Calculated properties

At the DFT-PBEsol level, ScTiMo<sub>4</sub> [F-43m, No. 216] shows a room-temperature resistivity of 17.4 μΩ cm.

According to DFT-PBEsol, Sc<sub>3</sub>GaN [P6<sub>3</sub>/mmc, No. 194] (remark: doubtful) has a room-temperature resistivity of 77.9 μΩ cm.

At the DFT-PBEsol level, LaAu<sub>2</sub>AgZn<sub>2</sub> [P-3m1, No. 164] (at the lattice parameters of SrAu<sub>2</sub>AgZn<sub>2</sub>) shows a room-temperature resistivity of 35.6 μΩ cm.

At the DFT-PBEsol level, VWP<sub>2</sub> [Pmc2<sub>1</sub>, No. 26] shows a room-temperature resistivity of 47.7 μΩ cm.

At the DFT-PBEsol level, Mg<sub>3</sub>AlB<sub>8</sub> [P6/mmm, No. 191] shows a room-temperature resistivity of 5.4 μΩ cm.

At the DFT-PBEsol level, Ta<sub>5</sub>W<sub>3</sub> [Cmmm, No. 65] shows a room-temperature resistivity of 9.9 μΩ cm.

According to DFT (r2SCAN), V3MoSi2 [Fmm2] has a room-temperature resistivity of 71.1 μΩ cm.

According to DFT (r2SCAN), CaTiIr<sub>2</sub> [P4/mmm, No. 123] has a room-temperature resistivity of 5.2 μΩ cm.

According to DFT-PBEsol, VRh<sub>3</sub> [P6<sub>3</sub>/mmc, No. 194] has a room-temperature resistivity of 11.5 μΩ cm.

At the DFT (r2SCAN) level, Mg<sub>3</sub>AuAl<sub>3</sub>Si<sub>2</sub> [P-62m, No. 189] shows a room-temperature resistivity of 22.2 μΩ cm.

At the DFT-PBEsol level, NbAl<sub>5</sub> [Cm, No. 8] shows a room-temperature resistivity of 15.4 μΩ cm.

According to DFT (r2SCAN), Ta<sub>3</sub>NbHf<sub>2</sub>C<sub>6</sub> [P3m1, No. 156] has a room-temperature resistivity of 26.9 μΩ cm.

According to DFT (r2SCAN), ZrCuSn [P6<sub>3</sub>mc, No. 186] has a room-temperature resistivity of 44.5 μΩ cm.

At the DFT-PBEsol level, YScZr [I4mm, No. 107] (remark: doubtful) shows a room-temperature resistivity of 105.9 μΩ cm.

According to DFT-PBEsol, NbMoN [P31m, No. 157] has a room-temperature resistivity of 64.1 μΩ cm.

At the DFT-PBEsol level, WNbGeSi<sub>3</sub> [Cm, No. 8] shows a room-temperature resistivity of 14.8 μΩ cm.